formula & system & theory & remark & result \\
\hline
cadmium–lanthanum neutral-atom pair in isolation & lowest electronic state found, relative to the separated-atom limit & scalar-relativistic ωB97M-V & not checked against measurements & E_int at R = 1.4 Å 55.47 eV; E_int at R = 1.5 Å 38.64 eV; E_int at R = 1.6 Å 27.19 eV; E_int at R = 1.8 Å 13.70 eV; E_int at R = 2 Å 6.945 eV; E_int at R = 2.2 Å 3.382 eV \\
copper–krypton neutral-atom pair in isolation & lowest electronic state found, relative to the separated-atom limit & scalar-relativistic PBE0 & not checked against measurements & E_int at R = 1.2 Å 44.33 eV; E_int at R = 1.3 Å 28.59 eV; E_int at R = 1.4 Å 18.41 eV; E_int at R = 1.5 Å 11.81 eV; E_int at R = 1.6 Å 7.549 eV; E_int at R = 1.8 Å 3.076 eV \\
an isolated pair of neutral Ga and Pt atoms & lowest electronic state found, relative to the separate atoms & scalar-relativistic CCSD(T) & not checked against measurements; lacks spin-orbit coupling, which matters here & E_int at R = 1.6 Å 7.222 eV; E_int at R = 1.8 Å -0.283 eV; E_int at R = 2 Å -2.968 eV \\
scandium–gold neutral-atom pair in isolation & lowest electronic state found, relative to the separated-atom limit & scalar-relativistic Hartree-Fock & not checked against measurements & E_int at R = 0.3 Å 9382.8 eV; E_int at R = 0.35 Å 6296.5 eV; E_int at R = 0.4 Å 4329.7 eV; E_int at R = 0.45 Å 3052.6 eV; E_int at R = 0.5 Å 2212.0 eV; E_int at R = 0.6 Å 1239.4 eV \\
carbon–rubidium neutral-atom pair in isolation & lowest electronic state found, relative to the separated-atom limit & scalar-relativistic ωB97M-V & not checked against measurements & E_int at R = 0.4 Å 934.7 eV; E_int at R = 0.45 Å 677.5 eV; E_int at R = 0.5 Å 503.9 eV; E_int at R = 0.6 Å 298.2 eV; E_int at R = 0.7 Å 186.1 eV; E_int at R = 0.8 Å 116.6 eV \\
beryllium–chlorine neutral-atom pair in isolation & lowest electronic state found, relative to the separated-atom limit & scalar-relativistic LDA & not checked against measurements & E_int at R = 1.3 Å 0.511 eV; E_int at R = 1.4 Å -2.036 eV; E_int at R = 1.5 Å -3.538 eV \\
zirconium–platinum neutral-atom pair in isolation & lowest electronic state found, relative to the separated-atom limit & scalar-relativistic LDA & not checked against measurements; lacks spin-orbit coupling, which matters here & E_int at R = 1.8 Å -3.159 eV; E_int at R = 2 Å -6.396 eV \\
an isolated pair of neutral Ca and Ga atoms & lowest electronic state found, relative to the separate atoms & scalar-relativistic Hartree-Fock & not checked against measurements & E_int at R = 0.5 Å 1151.6 eV; E_int at R = 0.6 Å 616.0 eV; E_int at R = 0.7 Å 360.4 eV; E_int at R = 0.8 Å 227.8 eV; E_int at R = 0.9 Å 151.1 eV; E_int at R = 1 Å 102.5 eV \\
an isolated pair of neutral Ca and Zr atoms & lowest electronic state found, relative to the separate atoms & scalar-relativistic PBE0 & not checked against measurements & E_int at R = 2 Å 1.940 eV; E_int at R = 2.2 Å 0.614 eV; E_int at R = 2.4 Å -0.124 eV; E_int at R = 2.6 Å -0.491 eV \\
an isolated pair of neutral Fe and Ir atoms & lowest electronic state found, relative to the separate atoms & scalar-relativistic r2SCAN & not checked against measurements & E_int at R = 0.7 Å 718.6 eV; E_int at R = 0.8 Å 402.5 eV; E_int at R = 0.9 Å 232.8 eV \\
Tc–Tc pair (neutral atoms, isolated) & lowest electronic state found, relative to the separated-atom limit & scalar-relativistic ωB97M-V & not checked against measurements & E_int at R = 0.7 Å 895.4 eV; E_int at R = 0.8 Å 524.4 eV; E_int at R = 0.9 Å 304.1 eV; E_int at R = 1 Å 178.1 eV; E_int at R = 1.1 Å 104.8 eV; E_int at R = 1.2 Å 60.79 eV \\
sodium–germanium neutral-atom pair in isolation & lowest electronic state found, relative to the separated-atom limit & scalar-relativistic Hartree-Fock & not checked against measurements & E_int at R = 1.6 Å 6.703 eV; E_int at R = 1.8 Å 3.222 eV; E_int at R = 2 Å 1.160 eV; E_int at R = 2.2 Å 0.008 eV; E_int at R = 2.4 Å -0.577 eV \\
an isolated pair of neutral Al and Ba atoms & lowest electronic state found, relative to the separate atoms & scalar-relativistic MP2 & not checked against measurements & E_int at R = 1.3 Å 51.79 eV; E_int at R = 1.4 Å 36.61 eV; E_int at R = 1.5 Å 25.80 eV; E_int at R = 1.6 Å 18.20 eV; E_int at R = 1.8 Å 9.192 eV; E_int at R = 2 Å 4.725 eV \\
calcium–rhenium neutral-atom pair in isolation & lowest electronic state found, relative to the separated-atom limit & scalar-relativistic MP2 & not checked against measurements; lacks spin-orbit coupling, which matters here & E_int at R = 1 Å 140.8 eV; E_int at R = 1.1 Å 89.01 eV; E_int at R = 1.2 Å 57.00 eV; E_int at R = 1.3 Å 36.30 eV; E_int at R = 1.4 Å 22.73 eV; E_int at R = 1.5 Å 14.14 eV \\
carbon–molybdenum neutral-atom pair in isolation & lowest electronic state found, relative to the separated-atom limit & scalar-relativistic CCSD(T) & not checked against measurements & E_int at R = 1.5 Å -3.903 eV \\
helium–chromium neutral-atom pair in isolation & lowest electronic state found, relative to the separated-atom limit & scalar-relativistic LDA & not checked against measurements & E_int at R = 1.2 Å 4.613 eV; E_int at R = 1.3 Å 3.050 eV; E_int at R = 1.4 Å 1.980 eV; E_int at R = 1.5 Å 1.277 eV; E_int at R = 1.6 Å 0.846 eV; E_int at R = 1.8 Å 0.412 eV \\
yttrium–indium neutral-atom pair in isolation & lowest electronic state found, relative to the separated-atom limit & scalar-relativistic LDA & not checked against measurements & E_int at R = 0.3 Å 11196.8 eV; E_int at R = 0.35 Å 7680.4 eV; E_int at R = 0.4 Å 5333.9 eV; E_int at R = 0.45 Å 3773.8 eV; E_int at R = 0.5 Å 2762.4 eV; E_int at R = 0.6 Å 1589.6 eV \\
an isolated pair of neutral Ti atoms & lowest electronic state found, relative to the separate atoms & scalar-relativistic Hartree-Fock & not checked against measurements & E_int at R = 0.2 Å 9235.8 eV; E_int at R = 0.25 Å 5779.1 eV; E_int at R = 0.3 Å 3775.6 eV; E_int at R = 0.35 Å 2538.8 eV; E_int at R = 0.4 Å 1765.4 eV; E_int at R = 0.45 Å 1272.9 eV \\
an isolated pair of neutral Pt and Pb atoms & lowest electronic state found, relative to the separate atoms & scalar-relativistic CCSD(T) & not checked against measurements; lacks spin-orbit coupling, which matters here & E_int at R = 2 Å -0.649 eV; E_int at R = 2.2 Å -3.473 eV \\
iodine–gold neutral-atom pair in isolation & lowest electronic state found, relative to the separated-atom limit & scalar-relativistic ωB97M-V & not checked against measurements & E_int at R = 1.5 Å 36.30 eV; E_int at R = 1.6 Å 22.52 eV; E_int at R = 1.8 Å 7.441 eV; E_int at R = 2 Å 0.957 eV; E_int at R = 2.2 Å -1.635 eV; E_int at R = 2.4 Å -2.448 eV \\
arsenic–thallium neutral-atom pair in isolation & lowest electronic state found, relative to the separated-atom limit & scalar-relativistic ωB97M-V & not checked against measurements & E_int at R = 0.35 Å 9197.9 eV; E_int at R = 0.4 Å 6346.0 eV; E_int at R = 0.45 Å 4486.9 eV; E_int at R = 0.5 Å 3200.2 eV; E_int at R = 0.6 Å 1697.7 eV; E_int at R = 0.7 Å 974.2 eV \\
tellurium–xenon neutral-atom pair in isolation & lowest electronic state found, relative to the separated-atom limit & scalar-relativistic r2SCAN & not checked against measurements & E_int at R = 0.8 Å 802.6 eV; E_int at R = 0.9 Å 516.4 eV; E_int at R = 1 Å 335.5 eV; E_int at R = 1.1 Å 223.9 eV; E_int at R = 1.2 Å 153.4 eV; E_int at R = 1.3 Å 107.2 eV \\
an isolated pair of neutral Rb and Xe atoms & lowest electronic state found, relative to the separate atoms & scalar-relativistic MP2 & not checked against measurements & E_int at R = 2.6 Å 1.987 eV; E_int at R = 2.8 Å 1.058 eV; E_int at R = 3 Å 0.563 eV; E_int at R = 3.25 Å 0.260 eV; E_int at R = 3.5 Å 0.126 eV; E_int at R = 3.75 Å 0.065 eV \\
ruthenium–lead neutral-atom pair in isolation & lowest electronic state found, relative to the separated-atom limit & scalar-relativistic CCSD(T) & not checked against measurements; lacks spin-orbit coupling, which matters here; less sure, as one determinant describes the pair poorly & E_int at R = 1.5 Å 35.09 eV; E_int at R = 2.2 Å -1.356 eV \\